Computed values

* Ac1 In1 Se2 (P2₁/m): DFT-PBEsol calculated lowest direct bandgap 1.442 eV
* SbAsV2O8 (P2): WC calculated lowest direct bandgap 2.218 eV
* As2 Ba2 Mg2 O1 (P6₃/mmc): N12-SX calculated lowest direct bandgap 2.050 eV
* Ca1 S3 (Aea2), (001) in-plane biaxial strain of -1.5%: r2SCAN+D3(BJ)-ATM calculated lowest direct bandgap 1.151 eV